DFT results

We ran r2SCAN on Ca<sub>3</sub>Te<sub>2</sub>S (space group P-3m1) and found that its r²SCAN energy gap without spin-orbit interaction is 1.76 eV.
We ran r2SCAN on Zn<sub>2</sub>In<sub>2</sub>Ga (space group P4/mbm) and found that its C<sub>abs</sub>/V of a small sphere in water (400–700 nm) is 3.2 μm²/μm³ and its C<sub>abs</sub>/V of a small sphere in water (700–1350 nm) is 0.82 μm²/μm³.